Calculations on orthorhombic yttrium scandium indium nitride (YSc₂InN₄) (space group Pmm2, orthorhombic) (+2% equibiaxial strain in (010)) with optPBE-vdW yield an energy relative to the unstrained cell of 9.757 meV/atom and a mean in-plane stress, positive in tension of 5.859 GPa. With PBEsol+D3(BJ)-ATM, we obtain for MgCuAgSiSe4 (space group I-4) a longitudinal speed of sound in a polycrystal of 4.266 km/s, a transverse speed of sound in a polycrystal of 1.886 km/s and an elastic Debye temperature of 225.1 K. Calculations on SnSi3O8 (space group Pmmm) with rigid-ion Morse (force field) yield a bulk modulus of 284 GPa. With HSE06 hybrid DFT, we obtain for LiAg4Br5 (space group I4/m) (remark: doubtful) a hole mass (harmonic mean over directions) of 0.745 m_e. Calculations on tetragonal intermetallic VCrNi₈ (space group P4/m, tetragonal) with r2SCAN meta-GGA (remark: doubtful: the average over energy may be far from the value at the Fermi level itself, and can even change the other way) yield a density of states within about 0.2 eV of the Fermi level of 1.215 states/eV per atom. With CAM-B3LYP, we obtain for monoclinic magnesium zirconium oxide (Mg₂ZrO₄) (space group C2/m, monoclinic) a computed smallest direct gap of 8.772 eV. Calculations on monoclinic hafnium platinum sulfide (HfPt₂S₆) (space group C2/m, monoclinic) with r2SCAN meta-GGA (remark: doubtful: it includes the strain energy of another functional's geometry) yield a formation energy of -0.9 eV/atom. Calculations on 2H-SiC (space group P63mc) (+1.6% biaxial strain in the (11-20) plane) with DFT (PBEsol) yield a static dielectric constant of 11. As measured, unstrained SiC (6H, P63mc) has a static permittivity of 9.66.